F$_{6}$HgK$_{4}$ (space group R$\bar{3}$c) / r2SCAN / formation enthalpy: -2.6 eV atom⁻¹
C$_{9}$H$_{13}$N$_{3}$O$_{3}$ (space group P$\bar{1}$) / r2SCAN+rVV10 / formation enthalpy: -0.2 eV atom⁻¹
AgPd$_{2}$Te$_{4}$ (space group Fd$\bar{3}$m) / r2SCAN+rVV10 / formation enthalpy: -0.2 eV atom⁻¹
BaCoRhP2 (space group I-4m2) / r2SCAN / formation enthalpy: -1.0 eV atom⁻¹
Pd$_{4}$Ti$_{5}$W (space group P4/mmm) / r2SCAN / formation enthalpy: -0.4 eV atom⁻¹
Nb$_{5}$Ta$_{2}$Ti$_{2}$ (space group P$\bar{1}$) / r2SCAN / formation enthalpy: 0.0 eV atom⁻¹
LaPtAs (space group P63/mmc) / r2SCAN / formation enthalpy: -1.5 eV atom⁻¹
AgAu$_{2}$In$_{3}$SrY$_{2}$ (space group Amm2) / r2SCAN / formation enthalpy: -0.7 eV atom⁻¹
Ge$_{2}$NiPd (space group P2$_{1}$/m) / r2SCAN / formation enthalpy: -0.3 eV atom⁻¹
CrO$_{4}$Ru (space group I4$_{1}$md) / r2SCAN+U / formation enthalpy: -1.7 eV atom⁻¹
GdO$_{4}$Pd$_{2}$ (space group I4$_{1}$/a) / r2SCAN / formation enthalpy: -1.8 eV atom⁻¹
Al$_{8}$Mg$_{3}$Sr (space group P3m1) / r2SCAN / formation enthalpy: -0.1 eV atom⁻¹
CeNaSTe (space group R3m) / r2SCAN+rVV10 / formation enthalpy: -1.8 eV atom⁻¹
CeAgIBr4 (space group C2/m) / r2SCAN+rVV10 / formation enthalpy: -1.2 eV atom⁻¹
Ac$_{2}$B$_{4}$O$_{9}$ (space group P$\bar{1}$) / r2SCAN / formation enthalpy: -3.1 eV atom⁻¹
Nb2Ga3 (space group P4/m) / r2SCAN / formation enthalpy: -0.3 eV atom⁻¹
IrMnSi$_{2}$Sr (space group I$\bar{4}$m2) / r2SCAN / formation enthalpy: -0.7 eV atom⁻¹
PrRbSiTe$_{4}$ (space group P2$_{1}$/m) / r2SCAN+rVV10 / formation enthalpy: -1.0 eV atom⁻¹
O$_{3}$Pu$_{2}$ (space group P$\bar{3}$m1) / r2SCAN / formation enthalpy: -3.4 eV atom⁻¹; vs experimental value: formation enthalpy -408.7 kcal/mol (hexagonal, derived from high-temperature data corrected to 298 K, emf oxygen potentials)
Li3GaAl2O6 (space group C2/m) / r2SCAN / formation enthalpy: -2.7 eV atom⁻¹
PrYbS3 (space group Cmcm) / r2SCAN / formation enthalpy: -2.2 eV atom⁻¹
InMgRhTi (space group P4mm) / r2SCAN / formation enthalpy: -0.5 eV atom⁻¹
CrTi$_{2}$V$_{3}$ (space group R$\bar{3}$m) / r2SCAN / formation enthalpy: 0.1 eV atom⁻¹
Cu2CmO4 (space group I41/a) / r2SCAN+U / formation enthalpy: -1.8 eV atom⁻¹